With HSE06, we obtain for hexagonal La6In2Sb (10-10) (space group P-62m) (15.1 Å film) a vacuum work function of 2.9 eV.

Calculations on tetragonal Sc2CoSi2 (100) (space group P4/mbm) (12.2 Å film) with r2SCAN-L yield a vacuum work function of 3.4 eV.

Calculations on the (100) surface of Nb8Ir (space group I4/mmm) (9.7 Å film) with vdW-DF2 yield a vacuum work function of 3.5 eV.

Calculations on cubic HfRhCoGa (110) (space group F-43m) (6.5 Å film) with r2SCAN (remark: doubtful) yield a vacuum work function of 4.2 eV.

Calculations on pyrite-type GeN2 (110) (space group Pa-3) (9.9 Å film) with MS-B86bl (remark: doubtful) yield a vacuum work function of 4.8 eV.

Calculations on tetragonal Pt4Pd4Zn (110) (space group I4/mmm) (11.6 Å film) with r2SCAN yield a vacuum work function of 5.2 eV.

Calculations on hexagonal Sc2RuAl3 (10-10) (space group P63/mmc) (13.7 Å film) with r2SCAN+SOC yield a vacuum work function of 3.5 eV.

With mBEEF, we obtain for tetragonal Ru4RhAl5 (101) (space group P4/mmm) (8.7 Å film) a vacuum work function of 4.0 eV.

Calculations on the (001) surface of FeRh4 (space group I4/mmm) (9.2 Å film) with PBEsol (remark: not the ground state) yield a vacuum work function of 5.3 eV.

Calculations on a (100) slab of PdGa3 (about 8 Å thick, with Cd for the outermost Ga) with PBEsol yield a vacuum work function of 4.3 eV.

Calculations on the (11-20) surface of Cs2TcF6 (space group P-3m1) (9.3 Å film) with HSE06 yield a vacuum work function of 4.6 eV.

Calculations on a (100) slab of Ti2Pd2In (about 11 Å thick (on the ordered crystal's own axes), with Ag for the outermost Pd) with PBEsol (remark: doubtful: the cells may be in different spin or electronic states, so their differences needn't come from the stated change) yield a vacuum work function of 3.9 eV.

Calculations on a freestanding sheet of monoclinic NbTi2Sn2S10 (space group C2/m) (1 layer) with rVV10 yield a vacuum work function of 6.0 eV.

With vdW-DF-cx, we obtain for a (11-20) slab of LaNiSi2 (about 8 Å thick (on the ordered crystal's own axes)) a vacuum work function of 3.5 eV.

Calculations on trigonal Y3Sb2S (11-20) (space group P-3m1) (12.5 Å film) with PBEsol yield a vacuum work function of 3.7 eV.

Calculations on monoclinic Sn5Te6 (110) (space group C2/m) (18.6 Å film) with r2SCAN+D3(BJ)-ATM yield a vacuum work function of 4.7 eV.

With HSE06, we obtain for monoclinic Zr3Zn4In2 (010) (space group C2/m) (4.4 Å film) a vacuum work function of 4.3 eV.

Calculations on orthorhombic Ta2NbAsP2 (010) (space group Amm2) (5.0 Å film) with HSE06 yield a vacuum work function of 4.4 eV.

With PBEsol, we obtain for a (110) slab of LaPtAs (about 7 Å thick (on the ordered crystal's own axes), with Gd for the outermost La) a vacuum work function of 3.9 eV.

With PBEsol, we obtain for the (100) surface of Y2Ni2Ga (space group Immm) (8.3 Å film) a vacuum work function of 3.6 eV.

Calculations on tetragonal Y2HfGa2 (100) (space group P4/mbm) (18.2 Å film) with PBEsol yield a vacuum work function of 3.2 eV.

Calculations on the (010) surface of Pd2In (space group Pnma) (8.4 Å film) with PBEsol yield a vacuum work function of 4.6 eV.

Calculations on the (001) surface of Ta2RuPt (space group C2/m) (9.7 Å film) with HISS+SOC yield a vacuum work function of 4.4 eV.

With LDA, we obtain for a (101) film of Ti3TaMn2 (about 11 Å thick (on the ordered crystal's own axes), with Re for the outermost Mn) a vacuum work function of 3.8 eV.